Na3TlI4 (Cmmm) was studied in LDA, where its volume equals 33.0 Å³ per atom.
Sr3SSe2 (P-3m1, trigonal) (+0.5% uniaxial strain along [1-100]) was studied in r2SCAN, where its calculated smallest direct gap equals 3.222 eV.